First-principles data

bare Rh(111) slab, surface Rh atom (bonded to 9 Rh, and to Co of the adsorbate; level with the adsorbate-free surface's top heavy atom) beside intact adsorbed CoCp2, surface coverage 1.01 nm⁻² by PBEsol ΔSCF on r²SCAN+rVV10 geometries (remark: its lab check passed, but had no case like this; partly dissociated, with a bond stretched by over 18%; includes a rearrangement of the slab) → Rh 3d5/2 binding energy (referenced to the Fermi level, calibrated to one measured line) 306.97 eV, Rh 3d5/2 relative binding energy (substrate line set to zero) -0.25 eV
germanium (100) surface in the 2×1 reconstruction with one fluorine atom at each end of every dimer, etch step (*Ge)2(*GeF)GeF + NH3(g) → (*Ge)2(*GeF)Ge(NH2) + HF(g) (NH3 replacing F), in-plane cell area of 1.28 nm² by transition-state theory on HSE06-D3(BJ)//r²SCAN+rVV10 (remark: r2SCAN+rVV10 missed its lab check on barriers; a lower path may exist; the products lie above the transition state) → log10 of the forward rate per vacant site (s⁻¹) from the gas at a reactant partial pressure of 1 Torr and 600 °C 4.0, log₁₀ of the surface reaction rate constant k (s⁻¹) from the adsorbed state at 25 °C 7.3, log₁₀ of the surface reaction rate constant k (s⁻¹) from the adsorbed state at 250 °C 9.4, log₁₀ of the surface reaction rate constant k (s⁻¹) from the adsorbed state at 600 °C 10.5
zinc-blende Si0.5Ge0.5, Va_Si–P_Si, ordered compound, not a random alloy, M_tot(q = -2) = 1 μB, M_tot(q = -3) = 0 μB by HISS + one-dimensional multiphonon theory with HSE06 coupling (remark: the same atoms are lower as another defect; such values missed their lab check badly, and real capture can be far faster) → direct multiphonon electron capture cross-section at 300 K, charge state -2 4.8e-19 cm²
wurtzite ZnO [P63mc], Si on Zn's site next to Sn on Zn's site, charge +2, Cs symmetry, local vibrational mode: the 4th highest of 6, mostly of atoms other than the defect's Si by r²SCAN (remark: its lab check passed, but had no case like this) → ν_harm 777 1/cm, wavenumber ν̃ in the harmonic approximation (Si-30 replacing Si-28 on the defect's Si site) 775 1/cm